Formula & Space group & Case & Functional & Remark & Result \\
\hline
Mg4Co & C2/c & substitutional Ni impurity at the Co site, 1/6 substitution & HSE06 & - & density of electronic states g(E) within roughly 0.4 eV on either side of the Fermi level 0.320 states/eV per atom; spin polarization P close to the Fermi level -9.90 %; total magnetic moment per cell 7.814 μB; largest atomic spin magnetic moment 1.807 μB \\
MgCu8In3 & Cm & Zn substituting for In (next to 12 Cu, 1 In and 3 Mg), 1 in 9 & PBEsol & - & density of electronic states g(E) within roughly 0.4 eV on either side of the Fermi level 0.364 states/eV per atom \\
SrY3In4 & P4/mmm & neutral Sr-on-Y antisite (site 3 of 3), 32-atom cell & HSE06 & - & density of electronic states g(E) within roughly 0.4 eV on either side of the Fermi level 0.472 states/eV per atom \\
Ni5SnGe & P4/mmm & substitutional Sb impurity at the Ge site, 1/4 substitution & PBEsol & doubtful: the average over energy may be far from the value at the Fermi level itself, and can even change the other way & density of electronic states g(E) within roughly 0.4 eV on either side of the Fermi level 0.432 states/eV per atom \\
Mo3NiB3 & Cmcm & substitutional Cl impurity at the B site (next to 2 B), 1/18 substitution & HSE06 & - & density of electronic states g(E) within roughly 0.4 eV on either side of the Fermi level 0.322 states/eV per atom \\
Ge5Si2C & Cm & - & GAM & - & density of electronic states g(E) within roughly 0.4 eV on either side of the Fermi level 0.055 states/eV per atom \\
TaNb2MoS8 & Pmm2 & neutral Mo-on-Nb antisite (site 2 of 2), 24-atom cell & r2SCAN+SOC & - & density of electronic states g(E) within roughly 0.4 eV on either side of the Fermi level 0.503 states/eV per atom \\
Th3P4-type La3Te4 & - & substitutional Br impurity at the Te site, 1/16 substitution & HSE06 & - & density of electronic states g(E) within roughly 0.4 eV on either side of the Fermi level 0.540 states/eV per atom \\